First-principles data

otherwise clean Ge(001)-2×1, strained by +1.5% in its plane, reaction PH2* → PH* + H* (decomposition of an adsorbed fragment; the group's H moves to a surface Ge atom that is two bonds from its site, and its P atom bonds to a surface Ge atom that is two bonds from its site) at the two atoms of one dimer (Ge-PH2 and Ge-H), 2.64 nm² cell
functional: RPBE//r2SCAN+rVV10
remark: r2SCAN+rVV10 missed its lab check on barriers; a state with two lone dangling bonds may have a lower, spin-polarized form; a structure isn't fully relaxed; its electronic state is in doubt; the path was followed in a higher electronic state
energy barrier: 1.49 eV
energy barrier of the reverse step: 0.75 eV